Calculated properties

Within r2SCAN meta-GGA, an O atom (bonded to 1 In and 2 Ga; 3.34 Å from the defect) at interstitial H (charge +1; as a hydroxyl; nearest metals Ga at 2.4 Å, Zn at 2.6 Å, Zn at 2.7 Å, In at 2.7 Å and Ga at 3.0 Å) in amorphous In-Ga-Zn oxide (In:Ga:Zn = 2:1:3) (remark: such values missed their lab check; a learned potential made the glass) is found to have a ¹⁷O quadrupolar coupling constant C_Q of 4.88 MHz and a quadrupolar asymmetry of 0.05.

Within HSE06 on r2SCAN geometries, an O atom (bonded to 3 Ga at 1.84 to 1.99 Å) (the lower in coupling of 2 such) in amorphous Ga-Zn-O with Ga:Zn = 5:1 (quenched structure 5, no defects) (remark: such values missed their lab check; a learned potential made the glass) is found to have a ¹⁷O quadrupolar coupling constant C_Q of 3.95 MHz.